First-principles data

## cubic perovskite SrTaO$_{3}$
DFT-PBEsol results
total magnetic moment per atom: 0.00 Bohr magnetons per atom

## BeTiF$_{4}$ (I4$_{1}$/a, no. 88)
r²SCAN+U results
ρ: 3.71 g/cm3
decomposition energy ΔE$_{d}$ (compound minus competing phases): 86 meV per atom